hybrid DFT (HSE06) run on Sn4SeS5 (space group Pm) finished: density of states within about 0.4 eV of the Fermi level = 0.256 states/eV per atom
OFR2 run on Pd-Mg-In compound Pd3Mg2In (space group P-3m1) finished: density of states within about 0.4 eV of the Fermi level = 0.381 states/eV per atom, energy of mixing from PdIn and PdMg in the Pm-3m structure = -39.89 meV/atom
DFT (LDA) run on yttrium scandium aluminum germanide YScAl2Ge2 (space group Pm) finished: density of states within about 0.4 eV of the Fermi level = 0.326 states/eV per atom
r2SCAN+rVV10+SOC run on KBaSrLa3Ca6 (space group I4mm) finished: density of states within about 0.4 eV of the Fermi level = 1.334 states/eV per atom
optB88-vdW run on sodium lanthanum vanadium oxide NaLaVO4 (space group P4/nmm), -1.5% strain applied along the [001] axis (remark: not the ground state) finished: density of states within about 0.4 eV of the Fermi level = 0.411 states/eV per atom, spin polarisation near the Fermi level = 70.33 %, largest spin moment on one atom = 0.805 μB
hybrid DFT (HSE06) run on Pt3In (space group R-3m) finished: density of states within about 0.4 eV of the Fermi level = 0.555 states/eV per atom
DFT (r2SCAN) run on Au-Zn compound Au3Zn2 (space group C2/m) finished: density of states within about 0.4 eV of the Fermi level = 0.239 states/eV per atom
DFT (r2SCAN) run on Hf-Nb-Pd compound Hf5NbPd2 (space group I4/mmm) finished: density of states within about 0.4 eV of the Fermi level = 0.829 states/eV per atom, highest zone-centre vibration of the computed cell = 196.2 cm⁻¹
rMS-RPBEl run on platinum aluminum germanide Pt2AlGe (space group Pmc21) finished: density of states within about 0.4 eV of the Fermi level = 0.246 states/eV per atom
DFT (PBEsol) run on VTaCN (space group P31m) finished: density of states within about 0.4 eV of the Fermi level = 0.448 states/eV per atom, shear modulus (Hill average) = 135.9 GPa, Young's modulus (Hill average) = 352.2 GPa, elastic constant C11 = 449.6 GPa, elastic constant C12 = 230.0 GPa, elastic constant C13 = 154.0 GPa
hybrid DFT (HSE06) run on RbIr2As2 (space group I4/mmm) finished: density of states within about 0.4 eV of the Fermi level = 0.229 states/eV per atom
HISS run on titanium niobium nitride Ti5NbN6 (space group P-3m1) finished: density of states within about 0.4 eV of the Fermi level = 0.323 states/eV per atom
DFT (LDA) run on HfV3S3Se5 (space group P3m1), on the lattice of HfSn3S3Se5 finished: density of states within about 0.4 eV of the Fermi level = 0.843 states/eV per atom, spin polarisation near the Fermi level = 77.12 %, largest spin moment on one atom = 1.435 μB
r2SCAN+rVV10 run on Mg-Mo-W-Rh compound Mg3MoW2Rh6 (space group Cmmm) finished: density of states within about 0.4 eV of the Fermi level = 0.569 states/eV per atom
GAM run on Hf-Co-Zn compound Hf4CoZn (space group P4/mmm) finished: density of states within about 0.4 eV of the Fermi level = 0.804 states/eV per atom
hybrid DFT (HSE06) run on Ta-Ti-Co compound Ta2TiCo9 (space group P-3m1) finished: density of states within about 0.4 eV of the Fermi level = 0.262 states/eV per atom, highest zone-centre vibration of the computed cell = 322.6 cm⁻¹